{"formula": "F-terminated amorphous HfO2 (6.7 F nm⁻²)", "case": "surface F atom (bonded to Hf, and to Hf of the adsorbate; 1.9 Å below the adsorbate-free surface's top heavy atom) beside intact adsorbed HfCp(NMe2)3, at a coverage of 0.84/nm²", "xc": "r2SCAN on r2SCAN+rVV10 geometries", "remark": "one small patch, and a learned potential made the glass; the surface is metastable, as it has a lower form", "Bader charge on F in the ground state [e]": -0.78, "Bader charge on core-ionised F, counting the hole's positive charge [e]": -0.04}
{"formula": "Si at the Σ13 (431)[-111] symmetric tilt grain boundary in fcc Cu", "case": "substituting for Cu 1.2 Å from the boundary plane, one solute atom per 0.98 nm²", "xc": "r²SCAN", "remark": "this method missed its lab check", "dopant or impurity segregation energy, bulk Cu substitutional site as zero (negative if trapped) [eV]": -0.19}
{"formula": "monoclinic ZrO2", "sg": "#14", "case": "F_{i}–Nb_{Zr} complex, charge -2, spin 1, about C1 symmetry, nucleus: Zr with 7 O at 2.08 to 2.25 Å, 3.51 Å from the atom with the most spin", "xc": "DD-PBE0 on HSE06 geometries", "remark": "not checked against measurements", "e²qQ/h (⁹¹Zr) [MHz]": -17.3}
{"formula": "a-InGaZnO (In:Ga:Zn = 3:2:1)", "case": "In atom (bonded to 6 O; 2.47 Å from the defect) at an O vacancy with one H 6.8 Å away (charge +1; as H on metal; the missing O was bonded to 2 In, 1 Ga and 1 Zn; the metals nearest to the vacant site are Zn at 1.9 Å, In at 1.9 Å, Ga at 2.3 Å, In at 2.5 Å and In at 3.4 Å)", "xc": "r²SCAN", "remark": "such values missed their lab check, which had only other elements; a learned potential made the glass; includes a lasting rearrangement of the glass", "¹¹⁵In quadrupolar coupling constant C_Q [MHz]": 188, "asymmetry ηQ of the quadrupole coupling tensor": 0.78}
{"formula": "interstitial Rh in amorphous LaAlO3", "case": "q = 0, mean over supercells", "xc": "HSE06 on r2SCAN geometries", "remark": "not checked against measurements; a learned potential made the glass", "migration barrier over 10 Å from the lowest-energy site [eV]": 1.71}
{"formula": "the reaction MoO2(acac)2* → MoO2(acac)* + acac* on Mo(110) precovered with 4.6 NH per nm²", "case": "1.75 nm² cell, acac: acetylacetonate", "xc": "harmonic transition-state theory on RPBE//rev-vdW-DF2", "remark": "only an estimate, as no saddle converged; may be too fast, as any rise to the separated fragments isn't counted", "decadic logarithm of the forward rate coefficient in s⁻¹ at 200 °C": -0.1, "decadic logarithm of the forward rate coefficient in s⁻¹ at 300 °C": 2.4, "decadic logarithm of the forward rate coefficient in s⁻¹ at 400 °C": 4.1, "log₁₀ of the reaction probability per gas-surface collision at 300 °C, without blocking by the layer": -2.8}
{"formula": "Co(tmeda)Cl2 adsorbed on Si-terminated CoSi2(111) precovered with 6.1 Co per nm²", "case": "1.49 nm² cell, tmeda: tetramethylethylenediamine", "xc": "r2SCAN+rVV10//rev-vdW-DF2", "remark": "the same calculation in rev-vdW-DF2 missed its lab check on clean surfaces; an adsorbed state may be short-lived", "adsorption energy ΔE_ads (exothermic negative) [eV]": -2.55}
{"formula": "a-InGaZnO (In:Ga:Zn = 2:1:3)", "case": "O atom (bonded to 3 In and 1 Zn at 2.00 to 2.59 Å), no defects, quench #6", "xc": "r2SCAN with semicore states", "remark": "such values missed their lab check; a learned potential made the glass; the sign means little, as η is near 1", "C_Q (e²qQ/h) of ¹⁷O [MHz]": 2.98}